{"formula": "the gas-phase ion-pair formation e⁻ + MoCpCl(CO)2 → MoCpCl(CO)⁻ + CO⁺ + e⁻", "xc": "r2SCAN-D4//ωB97X-D3(BJ)", "remark": "not checked against measurements; a ground state's spin is unsure", "thermochemical threshold energy at 0 K [eV]": 14.07}
{"formula": "the gas-phase dissociative electron attachment e⁻ + TiCl3(NH2) → TiCl3 + NH2⁻", "xc": "CCSD(T)//ωB97X-D3(BJ)", "remark": "not checked against measurements; some of this molecule's thresholds have a large triples correction", "thermochemical threshold energy at 0 K [eV]": 2.82}
{"formula": "reaction Co(SiCl3)(CO)2(g) + e⁻ → Co(CO)2(g) + SiCl3⁻(g)", "xc": "r2SCAN-D4//ωB97X-D3(BJ)", "remark": "not checked against measurements; the double hybrid and the other functionals disagree; a ground state's spin is unsure", "thermochemical threshold energy at 0 K [eV]": -0.62}
{"formula": "reaction SnCl3(NSi2H6)(g) + e⁻ → SnCl3(g) + NSi2H6⁻(g)", "xc": "r2SCAN-D4//ωB97X-D3(BJ)", "remark": "not checked against measurements", "thermochemical threshold energy at 0 K [eV]": 0.13}
{"formula": "the gas-phase ion-pair formation e⁻ + BCl2Br → BCl2⁺ + Br⁻ + e⁻", "xc": "PBE0-D3(BJ)//ωB97X-D3(BJ)", "remark": "not checked against measurements", "thermochemical threshold energy at 0 K [eV]": 8.41}
{"formula": "gas-phase dissociative electron attachment e⁻ + AlMe(NMe2) → Al(NMe2) + CH3⁻", "xc": "ωB97M-V//ωB97X-D3(BJ)", "remark": "not checked against measurements", "thermochemical threshold energy at 0 K [eV]": 1.48}
{"formula": "gas-phase ion-pair dissociation e⁻ + Si(O)H(OH) → SiH(OH)⁺ + O⁻ + e⁻", "xc": "B2GP-PLYP-D3(BJ)//ωB97X-D3(BJ)", "remark": "not checked against measurements", "thermochemical threshold energy at 0 K [eV]": 13.53}
{"formula": "gas-phase dissociative ionization e⁻ + BMe2(OH2) → BMe2 + H2O⁺ + 2 e⁻", "xc": "ωB97M-V//ωB97X-D3(BJ)", "remark": "not checked against measurements", "thermochemical threshold energy at 0 K [eV]": 12.66}